Simulation summary

Q: What does r2SCAN meta-GGA give for W$_{6}$Ir$_{5}$Pt (Pmm2, No. 25)?
A: The cell length a is 2.763 Å, the unit-cell edge length b is 13.41 Å, the length of lattice vector c is 4.858 Å, the calculated density is 20.84 g/cc, the mean NN distance is 2.722 Å and the shortest bond length from Ir to its first coordination sphere is 2.697 Å.

Q: What does GGA-PBEsol give for In2BAl3N6 (Cm)?
A: The B-site bond length averaged over the 4 nearest neighbours is 1.720 Å.

Task: estimate the GGA-PBEsol result for ZnSO4 (Pnma) (+1.6% uniaxial strain along [010]).
Answer: calculated smallest direct gap 4.049 eV

Q: What does PW91 give for HfZrMo4N6 (C2/m) (on the lattice of HfZrTi4N6)?
A: The calculated band-gap energy is 0.0 eV.

Task: estimate the MACE-MPA-0 (machine-learned potential) result for TiPt$_{2}$Al$_{3}$ (P-3m1, No. 164).
Answer: elastic tensor component C$_{44}$ 47.49 GPa, Hill-averaged Poisson ratio 0.369, longitudinal sound speed in the polycrystalline material 4.403 km s⁻¹, polycrystalline shear wave velocity 2.003 km s⁻¹ and Debye temperature (elastic) 269.1 K

Q: What does DFT-LDA give for ordered W$_{0.5}$Mo$_{0.5}$ (Cmmm, No. 65)?
A: The electronic density of states near the Fermi level (within about 0.2 eV) is 0.553 states/eV per atom and the average Fermi velocity is 7.908 10⁵ m/s.

Q: What does HSE06@PBE give for a sheet of HfZrS4 (+2.4% uniaxial strain along a shortest lattice vector)?
A: The calculated band-gap energy is 2.2 eV.

Task: estimate the GGA-PBE result for TiReTe$_{4}$ (P-6m2, No. 187).
Answer: electronic density of states near the Fermi level (within about 0.2 eV) 0.680 states/eV per atom and spin polarisation of the electronic states near the Fermi level 3.05 %